First-principles data

* amorphous InGaZnO4 with 6.9 OH per nm², band of the bend of OH bonded to Al and In (the lower in wavenumber of 2 such; one mode per cell) at the reacting site before the step O-H* + O-AlCl2* → (O)2AlCl* + HCl (earlier: AlCl3 monomer binds at O-H and loses Cl as HCl), 1.2 nm² cell: r2SCAN+rVV10 (remark: not checked against measurements; one small patch, and a learned potential made the glass; other bonds also changed, which the equation doesn't show) infrared intensity (per cell, field normal to the surface) 120 km/mol
* hydroxylated α-Al2O3(0001) (15.3 bridging OH/nm²), band of the bend of OH bonded to two Al (the 5th highest in wavenumber of 7 such; 2 modes per cell) at the reacting site before the step O-H* + (O)2MoF4* → (O)3MoF3* + HF (earlier: MoF6 binds at O-H and loses F as HF, then the grafted group loses F as HF to another O-H), lateral cell size 1.4 nm²: PBEsol (remark: not checked against measurements; less sure, as it couples to atoms that were held; rough, from few k-points) infrared intensity (per cell, summed over both in-plane directions) 520 km/mol
* 4H-SiC(0001), with one H on each top Si atom, band of the antisymmetric C-H stretch of CH3 bonded to N (the 3rd highest in wavenumber of 3 such; 6 modes per cell) at the reacting site after the step Si-H* + Hf(NMe2)4 → Si-Hf(NMe2)3* + HNMe2, 1.0 nm² cell: PBEsol (remark: not checked against measurements; the product may have lower forms; rough, from few k-points) infrared intensity (per cell, summed over both in-plane directions) 55 km/mol
* Q³ α-cristobalite SiO2(101) surface (4.9 SiOH nm⁻²), band of the bend of OH bonded to Si (mixed with the Si-O stretch of O bonded to B and Si; Si-O stretch of OH bonded to Si; 2 modes per cell) at the reacting site after the step O-H* + BCl3 → O-BCl2* + HCl, lateral cell size 1.6 nm²: r2SCAN+rVV10 (remark: not checked against measurements; the product may have lower forms) infrared intensity (per cell, field normal to the surface) 58 km/mol
* otherwise hydrogen-terminated Si(110) surface, band of the symmetric Ge-H stretch of GeH3 bonded to Ge (one mode per cell) at the reacting site after the step GeH4(g) → GeH3* + H* (at two bonded surface atoms (bare Ge and bare Ge)), lateral cell size 1.3 nm²: PBEsol (remark: not checked against measurements; the product may have lower forms; rough, from few k-points) infrared intensity (per cell, summed over both in-plane directions) 3.2 km/mol
* clean Ge(001)-(2×1) surface, band of the bend of GeH bonded to three Ge (one mode per cell) at the reacting site after the step SiH2Cl2(g) → SiHCl2* + H* (at the two atoms of one dimer (bare Ge and bare Ge)), lateral cell size 2.6 nm²: r2SCAN+rVV10 (remark: not checked against measurements; the product may have lower forms) infrared intensity (per cell, field normal to the surface) 0.3 km/mol
* bare Ru(0001) surface, band of the C-O stretch of O bonded to C and Ru (the lower in wavenumber of 2 such; one mode per cell) at the reacting site before the step W(CO)5* → W(CO)4* + CO* (earlier: W(CO)6 dissociates at its bond to CO), lateral cell size 1.0 nm²: r2SCAN+rVV10 (remark: not checked against measurements) infrared intensity (per cell, field normal to the surface) 2.8 km/mol
* bare Mo(110), band of the bend of CH bonded to two C and Mo (mixed with the bend of CH bonded to two C and two Mo; the 3rd highest in wavenumber of 6 such; 2 modes per cell) at the reacting site after the step aniline → NHPh* + H* (aniline dissociates at a bond to H), 1.1 nm² cell: r2SCAN+rVV10 (remark: not checked against measurements; the product may have lower forms) infrared intensity (per cell, field normal to the surface) 0.2 km/mol
* bare Ir(111) surface, band of the bend of CH bonded to two C, Ir and Ru (the 2nd highest in wavenumber of 3 such; one mode per cell) at the reacting site after the step Ru(EtCp)2 → C14H17Ru* + H* (Ru(EtCp)2 dissociates at a C-H bond of an ethyl's CH3), lateral cell size 1.0 nm²: r2SCAN+rVV10 (remark: not checked against measurements; the product may have lower forms) infrared intensity (per cell, field normal to the surface) 0.4 km/mol
* hydroxylated hexagonal La2O3(0001), with 10.0 OH per nm², band of the O-H stretch of OH bonded to three La (the higher in wavenumber of 2 such; one mode per cell) at the reacting site before the step O-H* + O-HfCl3* → (O)2HfCl2* + HCl (earlier: HfCl4 binds at O-H and loses Cl as HCl), 1.2 nm² cell: PBEsol (remark: not checked against measurements; one of several forms of this termination; rough, from few k-points) infrared intensity (per cell, summed over both in-plane directions) 0.0 km/mol
* hydroxylated monoclinic HfO2(-111), with 2.3 terminal OH and 2.3 bridging OH per nm², band of the Mo-O stretch of O bonded to Mo (one mode per cell) at the reacting site before the step O-MoF5* + H2O → O-MoF4(OH)* + HF (earlier: MoF6 binds at O-H and loses F as HF), 1.3 nm² cell: rev-vdW-DF2 (remark: not checked against measurements; other bonds also changed, which the equation doesn't show) infrared intensity (per cell, field normal to the surface) 13 km/mol
* amorphous Si3N4 with 4.3 NH2 and 4.3 NH per nm², band of the symmetric N-H stretch of NH2 bonded to Si (2 modes per cell) at the reacting site before the step N-H* + HfCl4 → N-HfCl3* + HCl, 1.2 nm² cell: rev-vdW-DF2 (remark: not checked against measurements; one small patch, and a learned potential made the glass) infrared intensity (per cell, field normal to the surface) 4.0 km/mol